DFT results

With r2SCAN meta-GGA, we obtain for Sc6Ir2B in P21/c, monoclinic a ΔHf of -0.70 eV/atom.

With r2SCAN meta-GGA, we obtain for CrOsO4 in P21212, orthorhombic a ΔHf of -1.67 eV/atom.